Simulation summary

At the DFT (PBEsol) level, Ti2SnO6 (space group C222, No. 21) shows an effective mass of electrons of 1.59 m0.
According to LDA (VWN), NiPt (space group R-3m, No. 166) has a computed bandgap of 0.0 eV. In the lab, Pt0.5Ni0.5 (alloy, disordered fcc, Fm-3m) shows a band gap of 0 eV (a metal, no gap).